Simulation summary

Calculations on CuPt-ordered Ga2AsSb (under biaxial strain of +3% in the (0001) plane) with PET-MAD-S 1.6 (machine-learned potential) yield a V/N of 27.1 A^3/atom.
Calculations on Na2H2Cl3F (Pm) with r2SCAN+D3(BJ)-ATM yield a V/N of 18.4 A^3/atom.